formula  symmetry  case  method  calculated band-gap energy [eV]  measured
Y2Sb  -  (001) film, about 8 Å thick, with Lu for the outermost Y  hybrid DFT (HSE06)  0.00  -
(100) layered perovskite Sr2RuO4 surface  -  9.6 Å thick  hybrid DFT (HSE06)  0.00  -
(010) KAuSe surface  Cmcm, orthorhombic  4.1 Å thick  HSEsol  2.77  -
(100) LiCl surface  P42/mnm, tetragonal  13.1 Å thick  hybrid DFT (HSE06)  7.13  bulk LiCl (rock salt, Fm-3m): band gap = 9.4 eV (mostly low-temperature values)